Simulation summary

At the MACE-MPA-0+D3(BJ) (machine-learned potential) level, I on the Se site (next to 3 Ga) in GaTlSSe (P3m1, no. 156) (1 in 8) shows an energy of substitution of 0.08 eV.